the gas-phase oxidative addition MoI4 + CH4 → MoH(CH3)I4 by ωB97X-D3(BJ) => reaction entropy at 298 K and 1 bar -135.2 J/(mol K), zero-point contribution to the reaction enthalpy 2.2 kJ/mol
gas-phase oxidative addition Ru(C2H5)Cp(CO) + HBr → RuH(C2H5)CpBr(CO) by ωB97X-D3(BJ) (remark: a species has a lower, rearranged form) => reaction entropy at 298 K and 1 bar -148.7 J/(mol K), zero-point contribution to the reaction enthalpy 15.3 kJ/mol